First-principles data

Formula, System, Theory, Remark, "Distance between cation planes 1 and 2, counting inward from the surface (average of top and bottom faces) [angstrom]", "Distance between cation planes 2 and 3, counting inward from the surface (average of top and bottom faces) [angstrom]"
vacuum-separated HfO2 (111) slab containing 5 cation planes and constructed from the cubic structure (space group Fm-3m), "2 O per face in a 44 Å² surface unit cell, each replaced with 2 F", r²SCAN+rVV10, "not checked against measurements; the film left that phase as it relaxed, and what it became depends on the search", 3.128, 3.123